Computed values

* Cu7AgCd4 (Amm2): r2SCAN (remark: doubtful: it includes the strain energy of another functional's geometry) formation energy referenced to the P63/mmc phases of Cu2Cd and Ag2Cd 18.17 meV per atom